Calculated properties

- Ag₂CdSiSe₄ (I-42m, No. 121), neutral Se-site vacancy (V_Se): r2SCAN+rVV10 net magnetic moment of the vacancy supercell relative to the pristine supercell 0.00 μB
- LaGaTe₂ (R-3m, No. 166), neutral Ga-site vacancy (V_Ga): r2SCAN+rVV10 net magnetic moment of the vacancy supercell relative to the pristine supercell 0.00 μB